According to r²SCAN molecular dynamics, one impact of a neutral 30 eV Ar atom on (0001) graphite surface (0° off-normal, 0 K slab, initial line of flight 0.08 and 1.36 Å from two C atoms of the top layer, depth z positive into the slab from the outermost host atom) (remark: one trajectory, not a mean) has a kinetic energy of the slab (at 1.1 fs) of 0.00 eV, a kinetic energy of the slab (at 6.5 fs) of 0.00 eV, a kinetic energy of the slab (at 12 fs) of 0.05 eV, a kinetic energy of the slab (at 17.9 fs) of 1.30 eV, a kinetic energy of the slab (at 22.5 fs) of 5.14 eV and a kinetic energy of the slab (at 29.4 fs) of 11.39 eV. According to r²SCAN molecular dynamics, one impact of a neutral 4 eV Xe atom on bare Pt(111) (incident at 45° from the normal, on a line that passes 0.94 Å from Pt at the top and 1.90 Å from Pt at the top, slab at 0 K, depths below the host's highest atom, negative above it) (remark: the total energy wasn't well conserved; one trajectory, not a mean) has a kinetic energy of the slab (at 137.1 fs) of 0.33 eV, a kinetic energy of the slab (at 173.1 fs) of 0.52 eV, a kinetic energy of the slab (at 245.1 fs) of 0.42 eV, a kinetic energy of the slab (at 311.1 fs) of 0.51 eV, a kinetic energy of the slab (at 347.1 fs) of 0.66 eV and a kinetic energy of the slab (at 419.1 fs) of 0.59 eV. According to r²SCAN molecular dynamics, one impact of a neutral 25 eV Ar atom on bare Si(100), with buckled dimers (p(2×2)) (incident along the normal, aimed at a point 0.1 Å from the middle of the widest gap between the top atoms, on a line that passes 2.00 Å from Si 1.4 Å below the top and 0.10 Å from Si 2.7 Å below the top, slab at 0 K, depths below the host's highest atom, negative above it) (remark: one trajectory, not a mean) has a kinetic energy of the slab (at 36 fs) of 4.59 eV, a kinetic energy of the slab (at 50.5 fs) of 14.87 eV, a kinetic energy of the slab (at 214.5 fs) of 6.21 eV, a kinetic energy of the slab (at 382.5 fs) of 4.29 eV, a kinetic energy of the slab (at 547.5 fs) of 3.01 eV and a kinetic energy of the slab (at 682.5 fs) of 2.48 eV. According to r²SCAN molecular dynamics, one impact of a neutral 25 eV Ar atom on chlorinated monoclinic HfO2(-111), with 2.3 terminal Cl and 6.9 bridging Cl per nm² (incident at 90° to the surface plane, undeflected path 0.48 Å from Cl and 1.72 Å from Hf, respectively 1.1 Å above and 0.6 Å below the highest host atom, depth positive below that atom, target temperature 0 K) (remark: one trajectory, not a mean) has a kinetic energy of the slab (at 390.7 fs) of 7.94 eV.